DFT results

Task: estimate the HSE result for CaAlCrO<sub>4</sub> [P-1, no. 2].
Answer: theoretical band gap 5.3 eV

Q: What does r²SCAN give for Li<sub>3</sub>Ca<sub>3</sub>Nd<sub>3</sub>Mg<sub>16</sub>Zn<sub>4</sub> [R3m, no. 160] (remark: 4f levels left out)?
A: The theoretical band gap is 0.0 eV.

Task: estimate the r²SCAN result for Sr<sub>2</sub>Cd(PO<sub>4</sub>)<sub>2</sub> [R3, no. 146].
Answer: theoretical band gap 3.7 eV

Task: estimate the r2SCAN+rVV10 result for KZr<sub>2</sub>In<sub>3</sub> [I4/mmm, no. 139].
Answer: theoretical band gap 0.0 eV

Task: estimate the r2SCANh result for Ti<sub>3</sub>Sn<sub>12</sub>OsO<sub>32</sub> [Fmmm, no. 69].
Answer: theoretical band gap 1.8 eV

Task: estimate the HSE result for Si<sub>3</sub>S<sub>5</sub> [P-1, no. 2].
Answer: theoretical band gap 2.9 eV

Task: estimate the r2SCAN+rVV10 result for LiLu<sub>2</sub>CuSe<sub>4</sub> [P2/m, no. 10].
Answer: theoretical band gap 1.4 eV

Task: estimate the HSE result for Cu<sub>2</sub>In<sub>2</sub>TeS<sub>3</sub> [C2, no. 5].
Answer: theoretical band gap 1.1 eV

Q: What does r²SCAN give for U<sub>3</sub>Pt<sub>4</sub> [R-3, no. 148]?
A: The theoretical band gap is 0.0 eV.

Task: estimate the HSE result for Li8Sr3Ca3CuP3N12 [P21].
Answer: theoretical band gap 3.1 eV

Q: What does HSE give for ZrO2 [Pbcn]?
A: The theoretical band gap is 6.0 eV.
Measurements on ZrO2 (phase not stated) find a band gap of 5.83 eV.

Q: What does HSE give for Zn5Al3CrTa3N12 [Pc]?
A: The theoretical band gap is 1.7 eV.